We ran PET-OMAD-S (machine-learned potential) on MgScCuSn [F-43m] and found that its cell volume per atom is 19 A^3/atom.
We ran PBEsol on MoPd5 [P-62m] and found that its ρλ perpendicular to the c-axis is 12.53 10⁻¹⁶ Ω m², its ρλ figure of merit for c-axis transport is 12.85 10⁻¹⁶ Ω m², its polycrystalline Poisson's ratio ν (Hill average) is 0.370, its longitudinal wave velocity of the polycrystalline aggregate is 5.149 km s⁻¹, its speed of sound (shear waves, polycrystal) is 2.337 km s⁻¹ and its Debye temperature ΘD from the average sound velocity is 321.5 K.
When CaAu2AgZn2 [P-3m1] is calculated with BEEF-vdW, the softest optical mode frequency at q = 0 (negative if unstable) is 56.31 cm⁻¹.
We ran AM05 on CsNaCdO2 [No. 12] and found that its cell volume per atom is 20 A^3/atom.